Simulation summary

Within DD-RSH-CAM, Zn_{i} in wurtzite BeO (remark: a lower state may be missing; a further charge may be stable; this method missed its lab check) is found to have a most positive thermodynamically stable charge state of 2 e and a lowest stable defect charge state of -4 e.